First-principles data

crystal & system & theory & remark & result \\
\hline
amorphous In-Ga-Zn-O (In:Ga:Zn = 4:1:1) & O atom (bonded to 2 In, 1 Ga and 1 Zn at 1.89 to 2.36 Å), defect-free, quenched sample 6 & r2SCAN with semicore states & such values missed their lab check; a learned potential made the glass & ¹⁷O quadrupole coupling C_Q (eQV_zz/h) 2.47 MHz \\
Ge dangling bond (backed by two Si and one Ge) with N in place of the Ge near the interface of SiO2 on relaxed Si0.5Ge0.5(001) & 1.4 Å into the Si0.5Ge0.5 from interface 1 & HISS & one site in one model; one charge is only metastable; includes a wider rearrangement of the stack; the same calculation in HSE06 missed its lab check & E(+2/+1) − E_V, with E_V of Si0.5Ge0.5 -0.36 eV; E(+2/0) − E_V, with E_V of Si0.5Ge0.5 -0.75 eV; E(+1/0) − E_V, with E_V of Si0.5Ge0.5 -1.14 eV \\
reaction of SiF2(NH2)(N(SiH3)2) with H2O2 in water to form SiF2(NH2)(OOH) and SiH3(NHSiH3) & undissociated molecules at 1 mol/L in pure water, no explicit solvent & DLPNO-CCSD(T)/CBS//B3LYP-D4 plus ωB97M-V/SMD solvation & checked against only a few measurements & change in Gibbs energy on reaction at 25 °C -11.9 kJ mol⁻¹ \\
gaseous PtS2 & name: platinum disulfide & binary-encounter-Bethe (BEB) theory on G0W0 levels//ωB97X-D3(BJ) & not checked against measurements; spin-contaminated & peak value of the total electron ionisation cross-section Q_ion 13.8 Å²; energy of the electron-impact ionisation cross-section maximum 67 eV \\
amorphous indium gallium zinc oxide (In:Ga:Zn = 1:3:6 in atomic ratio) with interstitial chlorine & mean over sites & HSE06 (relaxed in HSE06) + transition-state theory with r2SCAN prefactors & a learned potential made the glass; not checked against measurements; a lower hop is often missed; one hop doesn't show how mobile it is & log10 of the Cl hopping rate in s⁻¹ over the lowest barrier, charge state -1, at 100 °C -5.4; log10 of the Cl hopping rate in s⁻¹ over the lowest barrier, charge state -1, at 250 °C -0.2; log10 of the Cl hopping rate in s⁻¹ over the lowest barrier, charge state -1, at 400 °C 2.7 \\
polar Pca2₁ phase of HfO2 with 3.12 cat.% Be and compensating vacancies on 1.56% of O sites & (111) film at -2% biaxial strain, one quasi-random Hf31BeO63 cell, uniform polarization reversal with oxygen crossing the cation planes, through Pbcm & r²SCAN & the same calculation in r2SCAN+rVV10 missed its lab check; real films switch at far lower fields & theoretical intrinsic coercivity from the steepest slope of the polarization-reversal path, forward 23.9 MV/cm; backward intrinsic coercive field (maximum-slope estimate from the switching path) 18.2 MV/cm \\
beta-Ga2O3 & Ti dopant on a Ga site (TiGa), on the Ga site with 6 O neighbours at a mean 2.00 Å, net spin 0 μB at charge +1 and 1 μB at charge 0 & r²SCAN & the host also self-traps holes; from an extrapolated curve; such barriers missed their lab check, and real ones can be far lower & Marcus-theory energy barrier to hole capture, initial charge 0 1.31 eV \\
gaseous Sb(NHMe)3 & name: tris(methylamido)antimony & ωB97M-V//ωB97X-D3(BJ) & - & weight of N-centered 2p orbitals in the vertical-ionization hole orbital 65 %; weight of Sb-centered 5p orbitals in the vertical-ionization hole orbital 15 %; weight of H-centered 1s orbitals in the vertical-ionization hole orbital 8 %; weight of Sb-centered 5s orbitals in the vertical-ionization hole orbital 7 %; r_rms (ionized orbital, vertical ionization) 2.0 Å \\